DFT results

At the DFT-PBEsol level, GaBAs$_2$ (R3m) shows a volume of 18.0 Å³/atom.
At the DFT-HSE06 level, ordered PbS$_{0.2}$Se$_{0.8}$ (C2/m) (+1% biaxial strain in the (001) plane) shows a volume of 29.2 Å³/atom.
At the DFT-r2SCAN level, BaAg$_2$SiO$_3$Se (Cmm2) (+1% biaxial strain in the (100) plane) shows a volume of 18.1 Å³/atom.
According to PET-OMat-S (machine-learned potential), WPt$_2$Co (Cmcm) (at 6 GPa) has a volume of 14.0 Å³/atom.